Simulation summary

LaRu2GeSi (I4mm) by r²SCAN → closest Ru–Si contact distance 2.37 Å, closest Ru–Ge contact distance 2.45 Å, closest La–Ru contact distance 3.27 Å
orthorhombic MgGa4 (Imma, no. 74) by r²SCAN → elastic tensor component C44 13.3 GPa, elastic tensor component C55 22.9 GPa, elastic tensor component C66 5.2 GPa
monoclinic La4B3C4 (P2/m, no. 10) by r²SCAN → Re(ε) at 633 nm 3.0, optical dielectric constant (imaginary part, 633 nm) 7.4
triclinic CuNi9O10 (P-1, no. 2) by r2SCAN+U → elastic tensor component C44 91.4 GPa, elastic tensor component C55 93.8 GPa, elastic tensor component C66 110 GPa, elastic tensor component C14 -9.0 GPa, elastic tensor component C15 4.2 GPa, elastic tensor component C16 -25.6 GPa
monoclinic Fr3P2 (C2/c, no. 15) by r2SCAN+rVV10 → formation energy from the elements -0.4 eV/atom
La4Rh3Ge (Pmm2) by r²SCAN (remark: metallic, and in good metals electrons carry most of the heat) → ratio of bulk modulus to shear modulus 5.31, longitudinal wave speed c_L 3.43 km/s, sound velocity v_T (shear mode) 1.33 km/s, mean sound velocity v_m 1.51 km/s, Debye temperature 155 K, κ_L,min 0.40 W/(m·K)
triclinic C12H12AgK5N2O22S4 (P-1, no. 2) by r2SCAN+rVV10 → electron DOS mass m_de 9.5 m₀, 300 K effective density of conduction-band states N_C 7.4e+20 cm^-3, CB1–CB2 separation 0.06 eV, effective hole mass 27 m₀, hole density-of-states effective mass 13 m₀, effective density of states in the valence band at room temperature 1.2e+21 cm^-3
hilgardite-type Ca2B5O9Br by r²SCAN → modulus of elasticity in shear 48.5 GPa, E 120 GPa, ν 0.23, theoretical density 2.95 g/cm³, bulk modulus (K) 70.6 GPa, universal elastic anisotropy index 0.90